DFT results

With DD-PBE0 on HSE06 geometries, we obtain for the complex formed by a chromium interstitial and a substitutional aluminum atom in diamond cubic elemental silicon (charge +1, spin 2, about Cs symmetry, nucleus: Si with 4 Si at 2.33 to 2.42 Å and 1 Cr at 2.53 Å, 2.53 Å from the atom with the most spin, mean of 2 alike) (remark: the isotropic part lacks core polarization) an isotropic part of the ²⁹Si hyperfine tensor of 7.16 MHz and a ²⁹Si dipolar hyperfine coupling T (A∥ = a_iso + 2T) of 1.03 MHz. With HSE06 hybrid DFT, we obtain for antisite silicon on the carbon sublattice in 4H-carborundum (4H polytype, charge +1, spin 1/2, on the quasi-cubic site of C, about C1 symmetry, nucleus: Si with 4 C at 1.88 to 1.91 Å, 4.8 Å from the atom with the most spin) (remark: rough, as it's sensitive to the k-mesh; the isotropic part lacks core polarization) an isotropic part of the ²⁹Si hyperfine tensor of 10.2 MHz and a ²⁹Si dipolar hyperfine coupling T (A∥ = a_iso + 2T) of -4.17 MHz. Calculations on the complex formed by boron substituting for silicon and aluminum substituting for silicon in quartz (silicon(IV) oxide) (space group P3221, No. 154) (charge -1, spin 1/2, about C1 symmetry, nucleus: Si with 4 O at 1.60 to 1.62 Å, 3.61 Å from the atom with the most spin) with HSE06 hybrid DFT (remark: HSE06, which gave the structure, may spread the hole too far; the isotropic part lacks core polarization) yield an isotropic part of the ²⁹Si hyperfine tensor of 1.69 MHz and a ²⁹Si dipolar hyperfine coupling T (A∥ = a_iso + 2T) of -0.65 MHz. Calculations on the complex formed by a hydrogen interstitial and magnesium substituting for silicon in β-trisilicon tetranitride (charge 0, spin 1/2, about Cs symmetry, nucleus: Si with 4 N at 1.72 to 1.74 Å, 1.74 Å from the atom with the most spin) with DD-PBE0 on HSE06 geometries (remark: the isotropic part lacks core polarization) yield an isotropic part of the ²⁹Si hyperfine tensor of 27.4 MHz and a ²⁹Si dipolar hyperfine coupling T (A∥ = a_iso + 2T) of -0.22 MHz. Calculations on an iron interstitial in zinc-blende SiGe (an ordered alloy, charge +1, spin 3/2, about C3v symmetry, nucleus: Si with 4 Ge at 2.38 to 2.44 Å and 1 Fe at 2.50 Å, 2.5 Å from the atom with the most spin) with HSE06 hybrid DFT (remark: the isotropic part lacks core polarization) yield an isotropic part of the ²⁹Si hyperfine tensor of 5.26 MHz and a ²⁹Si dipolar hyperfine coupling T (A∥ = a_iso + 2T) of 0.89 MHz.